Simulation summary

formula, space group, system, method, result
TiRuRhAl, "F-43m, no. 216", "Si-on-Al substitution (Si_Al), site fraction 1/8", MACE-MPA-0 (machine-learned potential), substitution energy E_sub 0.16 eV
HMnOCl, "Cmc2_1, no. 36", "neutral O vacancy (V_O), supercell of 32 atoms", HISS, calculated maximum bandgap in the neighbourhood of the Fermi energy 5.421 eV; calculated ε(lowest unoccupied) − ε(highest occupied) 5.421 eV; total spin magnetic moment of the cell 0.000 Bohr magnetons; max. atomic spin moment ms 4.466 Bohr magnetons